Computed values

a-InGaZnO4 cooled at a rate of 270 × 10¹² K/s, In atom (bonded to 5 O; 3.45 Å from the defect) at interstitial H (charge -1; as H on metal; nearest metals Zn at 1.6 Å, Ga at 2.4 Å, Ga at 2.6 Å, Zn at 3.3 Å and Zn at 3.4 Å) | HSE06 on r²SCAN geometries (remark: such values missed their lab check, which had only other elements; a learned potential made the glass; usually not the lowest form at this charge; includes a lasting rearrangement of the glass) | ¹¹⁵In quadrupole coupling C_Q (eQV_zz/h): 358 MHz
a-InGaZnO (In:Ga:Zn = 5:1:6), In atom (bonded to 5 O; 3.29 Å from the defect) at interstitial H (charge +1; as a hydroxyl; nearest metals Zn at 2.5 Å, Zn at 2.6 Å, In at 2.7 Å, In at 3.0 Å and Zn at 3.3 Å) | HSE06 on r²SCAN geometries (remark: such values missed their lab check, which had only other elements; a learned potential made the glass) | ¹¹⁵In quadrupole coupling C_Q (eQV_zz/h): 214 MHz
a-InGaZnO (In:Ga:Zn = 5:1:3), In atom (bonded to 6 O at 2.12 to 2.51 Å), defect-free, quenched sample 2 | r²SCAN (remark: such values missed their lab check, which had only other elements; a learned potential made the glass) | ¹¹⁵In quadrupole coupling C_Q (eQV_zz/h): -105 MHz | EFG asymmetry parameter η: 0.56
a-InGaZnO (In:Ga:Zn = 3:1:1), In atom (bonded to 6 O; 3.57 Å from the defect) at interstitial H (charge -1; as H on metal; nearest metals Ga at 1.6 Å, Ga at 2.1 Å, Ga at 3.1 Å, In at 3.2 Å and In at 3.2 Å) | LAK on r²SCAN geometries (remark: such values missed their lab check, which had only other elements; a learned potential made the glass; usually not the lowest form at this charge) | ¹¹⁵In quadrupole coupling C_Q (eQV_zz/h): -230 MHz
amorphous In-Ga-Zn oxide (In:Ga:Zn = 1:1:4), In atom (bonded to 6 O at 2.11 to 2.42 Å), defect-free, quenched sample 1 | r²SCAN (remark: such values missed their lab check, which had only other elements; a learned potential made the glass; the sign means little, as η is near 1) | ¹¹⁵In quadrupole coupling C_Q (eQV_zz/h): -230 MHz | EFG asymmetry parameter η: 0.92
amorphous In2O3 (a-In2O3), In atom (bonded to 6 O; 3.76 Å from the defect) at interstitial H (charge -1; as H on metal; nearest metals In at 1.9 Å, In at 2.0 Å, In at 2.9 Å, In at 3.1 Å and In at 3.1 Å) | r²SCAN (remark: such values missed their lab check, which had only other elements; a learned potential made the glass; usually not the lowest form at this charge) | ¹¹⁵In quadrupole coupling C_Q (eQV_zz/h): 185 MHz | EFG asymmetry parameter η: 0.38
a-InGaZnO (In:Ga:Zn = 4:1:1), In atom (bonded to 5 O at 2.04 to 2.36 Å), defect-free, quenched sample 3 | LAK on r²SCAN geometries (remark: such values missed their lab check, which had only other elements; a learned potential made the glass) | ¹¹⁵In quadrupole coupling C_Q (eQV_zz/h): -288 MHz
amorphous In-Zn oxide (In:Zn = 1:1), In atom (bonded to 5 O; 3.13 Å from the defect) at an O vacancy holding two H (charge +2; as one H on metal and a hydroxyl; the missing O was bonded to 3 In and 1 Zn; nearest metals Zn at 1.9 Å, In at 2.2 Å, In at 2.2 Å, In at 2.7 Å and Zn at 3.3 Å) | HSE06 on r²SCAN geometries (remark: such values missed their lab check, which had only other elements; a learned potential made the glass; the structure isn't a minimum in HSE06) | ¹¹⁵In quadrupole coupling C_Q (eQV_zz/h): -320 MHz
a-InGaZnO (In:Ga:Zn = 10:1:1), In atom (neighbours O at 2.06, 2.08, 2.09, 2.09 and 2.38 Å; nearest metal In at 3.11 Å; 2.36 Å from the defect) at an O vacancy (charge +2; the missing O was bonded to 4 In; nearest metals In at 2.1 Å, In at 2.4 Å, In at 2.6 Å, In at 2.6 Å and Zn at 3.4 Å) | HSE06 on r²SCAN geometries (remark: such values missed their lab check, which had only other elements; a learned potential made the glass) | ¹¹⁵In quadrupole coupling C_Q (eQV_zz/h): 138 MHz | EFG asymmetry parameter η: 0.51
a-InGaZnO (In:Ga:Zn = 4:2:3), In atom (bonded to 6 O; 3.94 Å from the defect) at an O vacancy holding two H (charge +2; as one H on metal and a hydroxyl; the missing O was bonded to 3 In; nearest metals In at 2.0 Å, In at 2.2 Å, In at 2.2 Å, Ga at 3.0 Å and Zn at 3.1 Å) | r²SCAN (remark: such values missed their lab check, which had only other elements; a learned potential made the glass) | ¹¹⁵In quadrupole coupling C_Q (eQV_zz/h): -149 MHz | EFG asymmetry parameter η: 0.04
a-InGaO (In:Ga = 1:1), In atom (bonded to 5 O; 3.71 Å from the defect) at an O vacancy (charge +2; the missing O was bonded to 1 In and 2 Ga; nearest metals Ga at 1.7 Å, Ga at 1.8 Å, In at 2.1 Å, Ga at 3.0 Å and Ga at 3.2 Å) | HSE06 on r²SCAN geometries (remark: such values missed their lab check, which had only other elements; a learned potential made the glass) | ¹¹⁵In quadrupole coupling C_Q (eQV_zz/h): 285 MHz
a-InGaZnO (In:Ga:Zn = 2:1:1), In atom (bonded to 6 O at 2.12 to 2.31 Å), defect-free, quenched sample 6 | r²SCAN (remark: such values missed their lab check, which had only other elements; a learned potential made the glass) | ¹¹⁵In quadrupole coupling C_Q (eQV_zz/h): 200 MHz | EFG asymmetry parameter η: 0.29
a-InGaZnO (In:Ga:Zn = 1:2:1), In atom (bonded to 5 O at 2.05 to 2.21 Å), defect-free, quenched sample 4 | HSE06 on r²SCAN geometries (remark: such values missed their lab check, which had only other elements; a learned potential made the glass) | ¹¹⁵In quadrupole coupling C_Q (eQV_zz/h): 349 MHz
amorphous In-Ga-Zn oxide (In:Ga:Zn = 3:1:2), In atom (bonded to 5 O; to 6 O without the defect; 2.37 Å from the defect) at an O vacancy (charge 0; the missing O was bonded to 3 In and 1 Zn; nearest metals Zn at 1.5 Å, In at 2.0 Å, In at 2.4 Å, In at 2.7 Å and In at 3.4 Å) | LAK on r²SCAN geometries (remark: such values missed their lab check, which had only other elements; a learned potential made the glass; includes a lasting rearrangement of the glass) | ¹¹⁵In quadrupole coupling C_Q (eQV_zz/h): 339 MHz
a-InGaZnO (In:Ga:Zn = 2:2:1), In atom (bonded to 5 O; 3.19 Å from the defect) at interstitial H (charge -1; as a hydroxyl; nearest metals In at 2.5 Å, In at 2.7 Å, Ga at 2.8 Å, In at 2.8 Å and In at 2.9 Å) | LAK on r²SCAN geometries (remark: such values missed their lab check, which had only other elements; a learned potential made the glass; metals trap two of the electrons, and in HSE06 such forms are almost never as stable as charge +1) | ¹¹⁵In quadrupole coupling C_Q (eQV_zz/h): -67 MHz
amorphous In-Zn oxide (In:Zn = 2:1), In atom (bonded to 5 O at 2.01 to 2.27 Å), defect-free, quenched sample 1 | HSE06 on r²SCAN geometries (remark: such values missed their lab check, which had only other elements; a learned potential made the glass) | ¹¹⁵In quadrupole coupling C_Q (eQV_zz/h): -276 MHz